DFT results

According to HSE06-D3(BJ) on r²SCAN+rVV10 geometries, a parallel bilayer of CdI2-type ZnBr2 on SnSe2 sliding from AbC AbC to AbC BcA stacking (stacking sequence read from the bottom up, capital letters denote anions, lattice-matched by strain) (remark: not checked against measurements) has a shift in the vacuum electrostatic potential step, Δ(V$_{above}$ − V$_{below}$) of -9.6 mV and a switchable out-of-plane polarization P_2D (half the absolute change in dipole per area) of 0.042 pC/m.

At the HSE06-D3(BJ) on r²SCAN+rVV10 geometries level, a bilayer of PtSSe (Se-Pt-S from the bottom) on ZrS2 sliding from AbC AcB to AbC BaC stacking (sites lettered from the bottom, anions in capitals, strained to a common lattice) (remark: not checked against measurements) shows a shift in the vacuum electrostatic potential step, Δ(V$_{above}$ − V$_{below}$) of -96.7 mV and a switchable out-of-plane polarization P_2D (half the absolute change in dipole per area) of 0.428 pC/m.

According to HSE06-D3(BJ) on r²SCAN+rVV10 geometries, a bilayer of HfSSe (Se-Hf-S from the bottom) on SnS2 sliding from AbC AbC to AbC BcA stacking (sites lettered from the bottom, anions in capitals, strained to a common lattice) (remark: not checked against measurements) has a shift in the vacuum electrostatic potential step, Δ(V$_{above}$ − V$_{below}$) of 36.9 mV and a switchable out-of-plane polarization P_2D (half the absolute change in dipole per area) of 0.163 pC/m.

According to HSE06-D3(BJ) on r²SCAN+rVV10 geometries, a bilayer of GaSe-type Ga2SSe (Se-Ga-Ga-S from the bottom) on PtSe2 sliding from AbC AbbA to AbC BccB stacking (stacking sequence read from the bottom up, capital letters denote anions, lattice-matched by strain) (remark: not checked against measurements) has a shift in the vacuum electrostatic potential step, Δ(V$_{above}$ − V$_{below}$) of -63.4 mV and a switchable out-of-plane polarization P_2D (half the absolute change in dipole per area) of 0.281 pC/m.

At the HSE06-D3(BJ) on r²SCAN+rVV10 geometries level, a GaSe-type In$_2$SSe homobilayer with S-terminated inner faces, Se-terminated outer faces and In pairs mid-layer, sliding from the AbbA BccB to the AbbA CaaC stacking (sites labeled bottom to top, uppercase for anions and lowercase for cations) (remark: not checked against measurements) shows a shift in the vacuum electrostatic potential step, Δ(V$_{above}$ − V$_{below}$) of -74.1 mV and a switchable out-of-plane polarization P_2D (half the absolute change in dipole per area) of 0.328 pC/m.

According to r²SCAN+rVV10, an antiparallel bilayer of CdI$_2$-type PbBr$_2$ sliding from AbC AcB to AbC BaC stacking (sites labeled bottom to top, uppercase for anions and lowercase for cations) (remark: not checked against measurements) has a shift in the vacuum electrostatic potential step, Δ(V$_{above}$ − V$_{below}$) of 69.3 mV, a switchable out-of-plane polarization P_2D (half the absolute change in dipole per area) of 0.307 pC/m, an interlayer binding energy E$_b$ of 10.26 meV Å⁻², an energy barrier for interlayer sliding of 20.46 meV per unit cell, a sliding energy barrier per unit area of 1.234 meV Å⁻² and a max. interlayer shear stress of 253 MPa.

According to HSE06-D3(BJ) on r²SCAN+rVV10 geometries, a bilayer of SnSSe (S-Sn-Se from the bottom) on SnSSe (Se-Sn-S from the bottom) sliding from AcB CaB to AcB AbC stacking (sites labeled bottom to top, uppercase for anions and lowercase for cations) (remark: not checked against measurements) has a shift in the vacuum electrostatic potential step, Δ(V$_{above}$ − V$_{below}$) of 26.4 mV and a switchable out-of-plane polarization P_2D (half the absolute change in dipole per area) of 0.117 pC/m.

According to HSE06-D3(BJ) on r²SCAN+rVV10 geometries, a PtSe$_2$-supported ZrSSe layer (Se-Zr-S bottom to top) under the AbC AbC → AbC BcA sliding transition (stacking sequence read from the bottom up, capital letters denote anions, lattice-matched by strain) (remark: not checked against measurements) has a shift in the vacuum electrostatic potential step, Δ(V$_{above}$ − V$_{below}$) of -8.6 mV and a switchable out-of-plane polarization P_2D (half the absolute change in dipole per area) of 0.038 pC/m.

At the rev-vdW-DF2 level, a bilayer of α-In2Se3-type Ga2Te3 (fourfold side down) sliding from AbBcA BaAcB to AbBcA CbBaC stacking (sites lettered from the bottom, anions in capitals) (remark: not checked against measurements; rough, as the gap is nearly or fully closed; a layer's own planes slip at some shifts, so it may keep its form only by symmetry) shows a shift in the vacuum electrostatic potential step, Δ(V$_{above}$ − V$_{below}$) of -12.2 mV and a switchable out-of-plane polarization P_2D (half the absolute change in dipole per area) of 0.054 pC/m.